Computed values

nickel monosilicide in Pnma, tungsten interstitial migration, lattice parameters b < a < c
functional: PBEsol on r2SCAN geometries
remark: not checked against measurements
migration barrier (along [010]): 2.98 eV
migration barrier (within the (001) plane): 3.13 eV
upper bound on the migration barrier (in all three dimensions): 3.34 eV
solution energy at the highest saddle (against bulk W): 5.70 eV
energy of the true interstitial above the lowest form, where it takes a host atom's site: 2.25 eV
migration barrier as a true interstitial, never resting on a host atom's site: 1.18 eV

hafnium(III) nitride in Fm-3m, vacancy-mediated migration of zinc, occupying the Hf lattice site, associated with a missing Hf atom
functional: r²SCAN
remark: not checked against measurements; activation energies built on it missed their lab check
migration barrier (in all three dimensions): 3.86 eV
top of the highest hop in which the guest moves (above the lowest guest-vacancy pair): 0.60 eV

vacancy left by removing one Al atom from the Al-terminated (111) surface of CsCl-type OsAl, unreconstructed surface, lowest-energy termination
functional: PBEsol
remark: the same calculation in r2SCAN missed its lab check on pure metals' adatoms; its lowest form is Os vacancy plus Os on Al's site; this ideal face wouldn't be stable in equilibrium
migration barrier: 1.88 eV
activation energy of diffusion, formation plus migration (stoichiometric crystal at 300 °C): 2.15 eV
migration barrier counted from the lowest metastable state on its path: 1.12 eV

diffusion of the Cu self-interstitial along the coincidence interface of Al-terminated θ-CuAl2(001) with TiN(001), matched at 1:4 surface cells, rotated by 0°, TiN strained by 0.3% and 0.3%
functional: RPBE
remark: the same calculation in r2SCAN missed its lab check; an idealized interface
migration barrier (along [010]): 1.47 eV
migration barrier (along [-100]): 1.47 eV
migration barrier in the easiest direction minus the bulk's: 0.87 eV
migration barrier in the easiest direction minus the bulk's, plus the segregation energy: -0.45 eV